Simulation summary

formula  system  theory  remark  thermodynamic charge-state transition energy (+2/+1) measured from the valence band top of 4H-SiC [eV]  thermodynamic charge-state transition energy (+1/0) measured from the valence band top of 4H-SiC [eV]
Si dangling bond (backed by three C) with added SH near the interface of SiO2 on the polar faces of 4H-SiC  interface 1 (SiO2 on the silicon face, (0001), of 4H-SiC), 0.8 Å into the 4H-SiC  TASK  one site in one model; one charge is only metastable; a lower structure may be missing; the passivant also bonds to other atoms; the same calculation in HSE06 missed its lab check  -0.86  -0.36